{"compound": "Y8C2BiPb3", "space_group": "Amm2, No. 38", "system": "-0.8% biaxial strain in the (001) plane", "method": "HSE12s", "density of states within about 0.4 eV of the Fermi energy [states/eV per atom]": 0.418}
{"compound": "AlTiN2", "space_group": "Pmmn, No. 59", "method": "r²SCAN", "density of states within about 0.4 eV of the Fermi energy [states/eV per atom]": 0.320, "energy relative to the ordered P3m1 structure [meV atom⁻¹]": -126.0}
{"compound": "V2Ca3O7", "space_group": "I4/mmm, No. 139", "method": "r2SCAN+rVV10", "density of states within about 0.4 eV of the Fermi energy [states/eV per atom]": 0.292}
{"compound": "W3TaSe8", "space_group": "Imm2, No. 44", "system": "+1.5% uniaxial strain along [100]", "method": "LDA", "density of states within about 0.4 eV of the Fermi energy [states/eV per atom]": 0.281}
{"compound": "Ag6AuPtSc4", "space_group": "I4mm, No. 107", "method": "r²SCAN", "density of states within about 0.4 eV of the Fermi energy [states/eV per atom]": 0.402, "Voigt–Reuss–Hill shear modulus [GPa]": 41.14, "Young's modulus (Voigt–Reuss–Hill average) [GPa]": 109.5, "second-order elastic constant C11 [GPa]": 200.4, "second-order elastic constant C12 [GPa]": 35.41, "second-order elastic constant C13 [GPa]": 79.98}
{"compound": "ZrSc2Ca3O9", "space_group": "P-3m1, No. 164", "method": "r²SCAN", "density of states within about 0.4 eV of the Fermi energy [states/eV per atom]": 0.720}
{"compound": "CoPt4Ni3Si4", "space_group": "Pm", "system": "-1.5% biaxial strain in the (001) plane", "method": "GGA-PBEsol", "density of states within about 0.4 eV of the Fermi energy [states/eV per atom]": 0.287, "elastic strain energy [meV atom⁻¹]": 5.278, "half-trace of the in-plane stress tensor (compression negative) [GPa]": -4.469}
{"compound": "In3Cr2Hf3", "space_group": "Immm, No. 71", "system": "no spin", "method": "GGA-PBEsol", "density of states within about 0.4 eV of the Fermi energy [states/eV per atom]": 1.116, "energy relative to the FM-initialized state [meV per Cr atom]": 72.69}